Computed values

According to r²SCAN, orthorhombic AgAl5 (Pmmm, no. 47) has a density of states within about 0.2 eV of the Fermi level of 0.353 states/eV per atom. According to PET-MAD-S 1.6 (machine-learned potential), tetragonal Ba2CaScSb2 (P-4m2, no. 115) has a bulk modulus of 36 GPa. At the r²SCAN level, monoclinic Be2Zn2TeSe3 (Pm, no. 6) ((100) biaxial strain, ε = -1%) shows a longest distance from Se to its first shell of neighbours of 2.477 Å and a strain normal to the (100) plane of 0.451 %. At the SCAN+rVV10 level, orthorhombic Ga5AlAs4Sb2 (Pmm2, no. 25) shows a hole mass (harmonic mean over directions) of 0.216 m_e.